Simulation summary

bare Mo(110) surface, surface Mo atom (bonded to H and 10 Mo, and to C of the adsorbate; level with the adsorbate-free surface's top heavy atom) beside the adsorbed product of the step Et* → CH2=CH2* + H* (earlier: Et is adsorbed alone), coverage 0.89 × 10¹⁴ cm⁻² by r2SCAN+rVV10 (remark: the product may have lower forms) → bond length d(Mo-H) 2.04 Å, shortest Mo–Mo bond length 2.65 Å, maximum bond distance r<sub>max</sub>(Mo–Mo) 3.15 Å, length of the Mo-C bond to the adsorbed species 2.38 Å